Crystal, Symmetry, Case, Theory, Remark, Result
bare Mo(110), -, "F atom (bonded to Hf, and to Mo of the surface; one of 3 alike) of intact adsorbed HfF4, coverage 0.89 per nm²", r2SCAN on r2SCAN+rVV10 geometries, -, "Bader charge of F (ground state) -0.75 e; Bader charge of F (with the core hole, counting its charge) -0.05 e; adsorbate's gain of Bader electrons with the core hole (which overstates the charge transfer) 0.54"
clean a-InGaZnO4 slab, -, "F atom (in a molecule with no bond to the surface; bonded to Cl; 2.0 Å above the adsorbate-free surface's top heavy atom) of intact adsorbed ClF3, adsorption density 0.86 nm⁻²", r2SCAN on r2SCAN+rVV10 geometries, "one small patch, and a learned potential made the glass; partly dissociated, with a bond stretched by over 18%; at best metastable, as a reacted form is lower; less sure, as electrons probably drifted into a level that the hole pulls down; a charge-transfer final state, so the main line may lie higher", "Bader charge of F (with the core hole, counting its charge) 0.11 e; adsorbate's gain of Bader electrons with the core hole (which overstates the charge transfer) 0.51"
bare Cu(111), -, "F atom (in F3S, which has no bond to the surface; bonded to S; one of 3 alike) of reacted SF6 (split into F3S (with no bond to the surface) and 3 × F (on Cu)), coverage 1.14 per nm²", r2SCAN on r2SCAN+rVV10 geometries, other products may be lower, Bader charge of F (ground state) -0.66 e
bare TiN(100), -, "F atom (bonded to Ti of the surface; one of 2 alike) of reacted octafluorocyclobutane (split into C4F6 (on Ti) and 2 × F (on Ti)), coverage 0.86 per nm²", r2SCAN on r2SCAN+rVV10 geometries, other products may be lower, "Bader charge of F (ground state) -0.70 e; Bader charge of F (with the core hole, counting its charge) -0.01 e; adsorbate's gain of Bader electrons with the core hole (which overstates the charge transfer) 0.36"
"Si(100)-(2×1), with one H on each dimer atom", -, "F atom (in F4S, which has no bond to the surface; bonded to S; F-S 1.56 Å; one of 2 alike) of reacted SF6 (split into F4S (with no bond to the surface) and 2 × F (on Si)), coverage 0.85 per nm²", r2SCAN on r2SCAN+rVV10 geometries, other products may be lower, Bader charge of F (ground state) -0.67 e
single F atom inserted into amorphous Ta36Si14N50, -, "in one cell, at the most stable site, with nearby atoms Ta 2.07, Ta 2.09, N 2.49 Å away", r²SCAN, a learned potential made the glass, Bader charge of F -0.75 e; rough partial volume of F 4.5 Å³; largest displacement of a host atom (one of N) 0.22 Å
"ZrO2(-111) (monoclinic, clean surface)", -, "F atom (bonded to 2 Zr of the surface) of reacted ClF3 (split into ClF (on O and Zr) and 2 × F (on Zr)), adsorption density 0.75 nm⁻²", r2SCAN on r2SCAN+rVV10 geometries, other products may be lower, "Bader charge of F (ground state) -0.77 e; Bader charge of F (with the core hole, counting its charge) -0.02 e; adsorbate's gain of Bader electrons with the core hole (which overstates the charge transfer) 0.21"
hydroxylated anatase TiO2(001) surface (4.7 terminal OH/nm²), -, "F atom (in F5Mo; bonded to Mo, and to Ti of the surface; F-Mo 2.21 Å, F-surface Ti 1.92 Å) of reacted MoF6 (split into F5MoO (with O from the slab, on Ti) and F (on Ti)), adsorption density 0.78 nm⁻²", r2SCAN on r2SCAN+rVV10 geometries, the real surface's full reconstruction is left out; other products may be lower, "Bader charge of F (ground state) -0.73 e; Bader charge of F (with the core hole, counting its charge) 0.00 e; adsorbate's gain of Bader electrons with the core hole (which overstates the charge transfer) 0.34"
"AlN(10-10), with one F on each top Al and one H on each top N", -, "surface F atom (bonded to Al, and to Hf of the adsorbate; level with the adsorbate-free surface's top heavy atom; one of 2 alike) beside intact adsorbed HfCl4, adsorption density 1.08 nm⁻²", r2SCAN on r2SCAN+rVV10 geometries, -, "Bader charge of F (ground state) -0.86 e; Bader charge of F (with the core hole, counting its charge) -0.06 e"
pristine p(2×2)-reconstructed Ge(100) with buckled dimers, -, "F atom (in F2N; bonded to N; one of 2 alike) of reacted NF3 (split into F2N (on Ge) and F (on Ge)), adsorption density 0.78 nm⁻²", r2SCAN on r2SCAN+rVV10 geometries, "other products may be lower; less sure, as electrons probably drifted into a level that the hole pulls down", "Bader charge of F (with the core hole, counting its charge) 0.13 e; adsorbate's gain of Bader electrons with the core hole (which overstates the charge transfer) 0.36"
"dried amorphous SiO2 substrate with exposed, strained silicon sites and 1.4 × 10¹⁴ free OH groups per cm²", -, "F atom (bonded to Si of the surface; level with the adsorbate-free surface's top heavy atom) of reacted F2 (split into 2 × F (on Si)), adsorption density 0.69 nm⁻²", r2SCAN on r2SCAN+rVV10 geometries, "one small patch, and a learned potential made the glass; the surface is metastable, as it has a lower form; other products may be lower", "Bader charge of F (ground state) -0.83 e; Bader charge of F (with the core hole, counting its charge) 0.01 e; adsorbate's gain of Bader electrons with the core hole (which overstates the charge transfer) 0.16"
clean Ru(0001), -, "F atom (bonded to Si; one of 2 alike) of intact adsorbed SiF2, adsorption density 0.99 nm⁻²", r2SCAN on r2SCAN+rVV10 geometries, -, "Bader charge of F (ground state) -0.85 e; Bader charge of F (with the core hole, counting its charge) -0.07 e; adsorbate's gain of Bader electrons with the core hole (which overstates the charge transfer) 0.81; range of the initial-state F 1s shifts over the like atoms (highest less lowest) 0.23 eV"
"Al2O3 (amorphous, 7.2 surface OH per nm²)", -, "F atom (in a molecule with no bond to the surface; bonded to S; F-S 1.57 Å) of intact adsorbed SF4, adsorption density 0.90 nm⁻²", r2SCAN on r2SCAN+rVV10 geometries, "one small patch, and a learned potential made the glass; the surface is metastable, as it has a lower form; partly dissociated, with a bond stretched by over 18%; at best metastable, as a reacted form is lower; less sure, as electrons probably drifted into a level that the hole pulls down", "Bader charge of F (with the core hole, counting its charge) 0.04 e; adsorbate's gain of Bader electrons with the core hole (which overstates the charge transfer) 0.24"
α-calcium fluoride, -, "complex formed by a native F interstitial and H at an interstitial site, charge 0, atom: F with 1 H at 1.00 Å, 8 F at 2.32 to 2.47 Å and 5 Ca at 2.63 to 2.85 Å, part of the defect", r²SCAN, -, Bader charge of F (ground state) -0.82 e; change in the Bader charge of F (from the perfect crystal) 0.03 e
4H-silicon carbide, P63mc, "complex formed by a B substitutional on Si and F at an interstitial site, 4H polytype, charge 0, on the Si site with 4 C at 1.89 to 1.90 Å, atom: F with 1 C at 1.49 Å and 1 B at 1.52 Å, part of the defect", r²SCAN, -, Bader charge of F (ground state) -0.77 e
"bare (010) surface of NiSi (space group Pnma, b < a and b < c)", -, "F atom (bonded to Si of the surface; one of 3 alike) of reacted ClF3 (split into Cl (on Si) and 3 × F (on Si)), adsorption density 0.89 nm⁻²", r2SCAN on r2SCAN+rVV10 geometries, "the thin slab distorts; the surface is metastable, as it has a lower form; other products may be lower", "Bader charge of F (ground state) -0.85 e; Bader charge of F (with the core hole, counting its charge) -0.07 e; adsorbate's gain of Bader electrons with the core hole (which overstates the charge transfer) 0.29"
monoclinic hafnia, P21/c, "complex formed by an Al substitutional on Hf and F at an interstitial site, charge -2, on the O site with 3 Hf at 2.04 to 2.14 Å, atom: F with 3 Hf at 2.14 to 2.49 Å, 7 O at 2.37 to 2.75 Å and 1 Al at 2.68 Å, part of the defect", r²SCAN, -, Bader charge of F (ground state) -0.79 e
single F atom inserted into amorphous WN, -, "in one cell, at the highest saddle of the easiest endless path, with nearby atoms W 1.94, N 2.13, W 2.35 Å away", r²SCAN, a learned potential made the glass, Bader charge of F -0.74 e; rough partial volume of F 11.7 Å³; largest displacement of a host atom (one of N) 1.46 Å
Rh, Fm-3m, "F migration by the interstitial mechanism, at the highest saddle for diffusion in three dimensions, F next to 6 Rh", r²SCAN, -, Bader charge of F -0.70 e; Bader volume of F 7.0 Å³
an extra F atom in amorphous WSi2, -, "in one cell, at the highest saddle of the easiest endless path, with nearby atoms Si 1.76, Si 1.98, W 2.45 Å away", r²SCAN, a learned potential made the glass, Bader charge of F -0.98 e; rough partial volume of F 14.8 Å³; largest displacement of a host atom (one of Si) 0.88 Å
β-Si3N4(0001) slab terminated by 6.0 NH2 and 6.0 NH per square nanometer of surface, -, "F atom (in F5H5HfN3W; bonded to W) of the adsorbed product of the step Hf-N-H* + WF6 → Hf-N-WF5* + HF (earlier: HfCl4 binds at N-H and loses Cl as HCl, then NH3 replaces the grafted group's Cl with NH2, releasing HCl (three times)), adsorption density 0.67 nm⁻²", r2SCAN on r2SCAN+rVV10 geometries, the product may have lower forms, "Bader charge of F (ground state) -0.67 e; Bader charge of F (with the core hole, counting its charge) 0.03 e; adsorbate's gain of Bader electrons with the core hole (which overstates the charge transfer) 0.15"
clean Si-Co-Si trilayer-terminated CoSi2(111), -, "F atom (in C4F5; bonded to C; one of 5 alike) of reacted hexafluorobutadiene (split into C4F5 (on Co and Si) and F (on Si)), adsorption density 0.91 nm⁻²", r2SCAN on r2SCAN+rVV10 geometries, other products may be lower, "Bader charge of F (ground state) -0.66 e; Bader charge of F (with the core hole, counting its charge) 0.03 e; adsorbate's gain of Bader electrons with the core hole (which overstates the charge transfer) 0.55; range of the initial-state F 1s shifts over the like atoms (highest less lowest) 0.24 eV"
clean NiAl(110), -, "F atom (in F5W; bonded to W, and to Al of the surface; F-W 2.12 Å, F-surface Al 1.83 Å) of reacted WF6 (split into F5W (on Al and Ni) and F (on Al)), adsorption density 1.08 nm⁻²", r2SCAN on r2SCAN+rVV10 geometries, other products may be lower, "Bader charge of F (ground state) -0.81 e; Bader charge of F (with the core hole, counting its charge) -0.09 e; adsorbate's gain of Bader electrons with the core hole (which overstates the charge transfer) 0.61"
clean Co(0001), -, "F atom (bonded to Mo; F-Mo 1.86 Å) of intact adsorbed MoF6, adsorption density 1.19 nm⁻²", r2SCAN on r2SCAN+rVV10 geometries, "at best metastable, as a reacted form is lower", Bader charge of F (ground state) -0.58 e
CuAl2 (copper dialuminide), I4/mcm, "F at an interstitial site, θ-phase supercell with 96 lattice sites", r²SCAN, leaves out electrons at density maxima between the atoms, Bader charge of F -1.02 e
tetragonal germania, -, "complex formed by a F substitutional on O and a vacant Ge site, charge -3, atom: F with 2 Ge at 1.90 to 1.91 Å, part of the defect", r²SCAN, -, Bader charge of F (ground state) -0.75 e
TiSi, Pnma, "F trapped at a vacancy of Ti, F next to 3 Ti and 3 Si", r²SCAN, -, Bader charge of F -0.84 e; Bader volume of F 10.1 Å³
clean C54-TiSi2(001) slab, -, "F atom (in F4W; bonded to W; one of 2 alike) of reacted WF6 (split into F4W (on Si and Ti), F (on Si and Ti) and F (on Ti)), adsorption density 0.64 nm⁻²", r2SCAN on r2SCAN+rVV10 geometries, "the thin slab distorts; the surface is metastable, as it has a lower form; other products may be lower", "Bader charge of F (ground state) -0.62 e; Bader charge of F (with the core hole, counting its charge) 0.01 e; adsorbate's gain of Bader electrons with the core hole (which overstates the charge transfer) 0.83; range of the initial-state F 1s shifts over the like atoms (highest less lowest) 0.08 eV"
"MIM structure with a monoclinic HfO2(010) dielectric, TiN(001) electrodes and 7.5 × 10¹⁴ cm⁻² of excess O", -, added F atom (bonded to 1 Ti at 1.98 Å and 1 Hf at 2.02 Å with an angle of 127°; 1.6 Å into the monoclinic HfO2(010) from the electrode's outer plane) at F on O's site (1.6 Å into the monoclinic HfO2(010) from the electrode's outer plane) in a stack, r²SCAN, one small model of the interface, Bader charge of F (ground state) -0.77 e; gain of electrons on the atom with a core hole (in the bands within about 1 eV of the Fermi level) 0.00
gaseous tetrakis(trifluorophosphine)nickel (Ni(PF3)4), -, "F atom (bonded to P; one of 12 alike), isolated molecule", r2SCAN on r2SCAN+rVV10 geometries, -, "Bader charge of F (ground state) -0.80 e; Bader charge of F (with the core hole, counting its charge) -0.02 e"